First-principles data

HSE06 predicts that Rb2AuBr (Cmcm) has a computed energy gap of 0.7 eV. r2SCAN predicts that ZrPdSb (Pnma) has a shear modulus of elasticity of 34.2 GPa, a Young's modulus E of 94.9 GPa, a transverse contraction ratio of 0.39, a calculated density of 8.97 g/cm³, an incompressibility K of 138 GPa and a universal elastic anisotropy (AU) of 0.92. r2SCAN predicts that NiIr3Ga4 (I4/mmm) has a σ_abs/V for a small spherical nanoparticle in water at λ = 400–700 nm of 17 μm²/μm³ and a σ_abs/V for a small spherical nanoparticle in water at λ = 700–1350 nm of 5.3 μm²/μm³. r2SCAN predicts that Sc4AuSnN2 (P-6m2) has a plasma frequency ωp of 3.36 eV, an RMS Fermi velocity of 4.47 ×10⁵ m/s, a ρ·λ of 21.0 ×10⁻¹⁶ Ω m², a minimum unscreened plasma frequency of 1.21 eV, a highest plasma frequency ωp in any direction of 4.03 eV and a ρλ product along the best axis of 14.9 ×10⁻¹⁶ Ω m². r2SCAN gives ZrAuAl (P-6m2) a zirconium 4d occupation number per atom of 3.1, an occupied Zr 4d band centre relative to EF of -2.06 eV, a gold 5d occupation number per atom of 9.5, an occupied Au 5d band centre relative to EF of -5.42 eV, an aluminum 3p occupation number per atom of 2.5 and an occupied Al 3p band centre relative to EF of -2.85 eV. r2SCAN predicts that Ti2VGa2 (P4/mbm) has a product of resistivity and electron mean free path along the least favourable axis of 45.4 ×10⁻¹⁶ Ω m². r2SCAN+rVV10 predicts that Ba7AgBi2O2 (I4/mmm) has a principal component of the electric field gradient at the oxygen site of 2.79 ×10²¹ V/m², an O-site field-gradient asymmetry parameter of 0.15, an unsigned quadrupole coupling constant (QCC) of O of 1.73 MHz and a highest pure quadrupole resonance frequency of oxygen of 0.516 MHz. r2SCAN gives CaBi2F11 (Ibam) a reflection dip wavelength λ_dip of 700 nm and a dip reflectivity R_dip of 2 %. r2SCAN gives Sc4Ni2CuGa (R-3m) a ⟨q_Bader⟩(Sc) of 1.48 e, a ⟨q_Bader⟩(Ni) of -1.55 e, a ⟨q_Bader⟩(Cu) of -1.42 e and a ⟨q_Bader⟩(Ga) of -1.39 e. r2SCAN predicts that WPd12Sn3 (P4/mmm) has a volume of 16 Å^3/atom. r2SCAN+rVV10 shifted to the HSE06 gap gives SrUSn2S6 (R3) an index of refraction at 589 nm for light polarized perpendicular to the c-axis of 2.78 and an index of refraction for c-polarized light (589 nm) of 2.17. r2SCAN+rVV10 predicts that KNaNpBr6 (P-31c) has a saturation magnetisation μ_0M_s of 0.11 T. r2SCAN gives Sc2GeSb (Cmcm) a mean interband ε″ (800–2500 nm) of 22. r2SCAN predicts that Zr2MnIr (P4/mmm) has a magnetization M of 0.5 μB/atom. r2SCAN predicts that NiV4S8 (C2/m) has a principal component of the electric field gradient at the nickel site of 0.92 ×10²¹ V/m², a Ni-site field-gradient asymmetry parameter of 0.67, an unsigned quadrupole coupling constant (QCC) of Ni of 3.62 MHz and a highest pure quadrupole resonance frequency of nickel of 1.94 MHz. r2SCAN gives Sc5Co2Sb (I4/mcm) a product of resistivity and electron mean free path along the least favourable axis of 38.2 ×10⁻¹⁶ Ω m² and a spin polarization of the current of -5 %.